Calculated properties

HSE06 run on F6Li2Sn in R-3, rhombohedral finished: computed smallest direct band-gap energy Eg,dir = 7.69 eV
r²SCAN+U run on AgCoF6Ni in P42/m, tetragonal finished: V/N = 12.8 A^3/atom
r²SCAN+U run on Cs7F11Mn2 in Cmmm, orthorhombic finished: max. atomic moment = 4.24 Bohr magnetons, net magnetization = 0.00 T, E(lowest non-FM order) − E(FM) = -15.8 meV per magnetic atom
PBE run on BNbO4 in I41/amd, tetragonal finished: compression modulus = 251 GPa
r2SCAN run on MnCoRuAs in P4/nmm finished: density = 9.48 g cm⁻³, cohesive energy of the solid = 4.48 eV atom⁻¹, Fermi-level density of states = 0.323 per eV per atom
r2SCAN run on LaNiPt4 in P6/mmm finished: V/N = 17.8 A^3/atom
r²SCAN+rVV10 run on C2PtU2 in I4/mmm, tetragonal finished: density = 14.74 g cm⁻³, energy relative to competing phases = -15 meV per atom, cohesive energy of the solid = 7.18 eV atom⁻¹, Fermi-level density of states = 0.63 per eV per atom
PBE run on marcasite-type As2Os finished: magnetic moment per atom = 0.00 μB per atom
r²SCAN+U+rVV10 run on MnBr2·2H2O in C2/m, monoclinic finished: formation energy = -1.16 eV atom⁻¹
HSE06 run on half-Heusler BiGdNi finished: computed smallest direct band-gap energy Eg,dir = 1.21 eV
PBE run on CaSe2 in Pnnm, orthorhombic finished: density = 3.69 g cm⁻³, energy relative to competing phases = 122 meV per atom, cohesive energy of the solid = 3.62 eV atom⁻¹
r2SCAN run on Pt3Tl2 in P63/mmc, hexagonal finished: magnetic moment per atom = 0.00 μB per atom